Task: estimate the revPBE result for the (0001) surface of AuAg₂ (P-3m1) (7.2 Å thick).
Answer: E_vac − EF 4.39 eV

Task: estimate the PBE result for the (010) surface of PtPd5Si3 (Amm2) (22.4 Å film).
Answer: E_vac − EF 4.67 eV